r²SCAN gives TaPt<sub>6</sub>Cu in P4/mmm a Cu NQCC (absolute value) of 9.59 MHz and a highest nuclear quadrupole resonance frequency of copper of 4.80 MHz.
r²SCAN gives La<sub>2</sub>CuGa<sub>10</sub> in I4/mmm a Cu NQCC (absolute value) of 2.62 MHz and a highest nuclear quadrupole resonance frequency of copper of 1.31 MHz.
r²SCAN predicts that TiRuRhSn in F-43m has an imaginary dielectric function ε<sub>2</sub> (interband only) at 3 eV of 26 and an imaginary dielectric function ε<sub>2</sub> (interband only) at 5 eV of 9.7.
r²SCAN gives Zr<sub>2</sub>CSe in R3m a Re(ε) at 633 nm of 4.1 and an ε<sub>2</sub> at 633 nm of 13.